At the r2SCAN+rVV10 level, the reaction Si-H + H2O → Si-OH + H2 of one molecule with one Si-H bond in non-crystalline SiC hydrogenated to 42 at.% H (cell formula Si₄₀C₄₄H₆₀) (one site selected for low final-state energy, d(Si–H) = 1.49 Å, attacked Si with 1 H and 3 C neighbors, leaving H with 1 Si) (remark: not checked against measurements; the glass is a bond-switching model) shows an E(pre-reaction complex) − E(empty glass) − E(free molecule) of -0.43 eV.

At the transition-state theory on ωB97M-V//r2SCAN+rVV10 level, the reaction Mo(C6H6)(C6H6·H)* + H2 → MoH(C6H6)(C6H6·H)* + H* (with that H on an atom that held the fragment, and then MoC12H14 leaves to the gas) on amorphous SiO2 with 4.1 OH per nm², carrying the product of O-H* + Mo(C6H6)2 → O-Mo(C6H6)(C6H6·H)* (1.45 nm² cell, gas at 10 Pa) (remark: not checked against measurements; a lower path may exist; one patch of a glass that a learned potential made; the precursor's own reaction is doubtful; the slab has a lower form; with estimated vibrations) shows an Arrhenius activation energy E_a with the adsorbed state as initial state, T = 250 °C of 0.68 eV, a decadic logarithm of the rate coefficient in s⁻¹ for reaction out of the adsorbed state at 250 °C of 5.2, a log10 k_r (reverse reaction, k_r in s⁻¹) at 250 °C of 6.9 and a log10 of the reactive sticking probability at 250 °C of -8.7.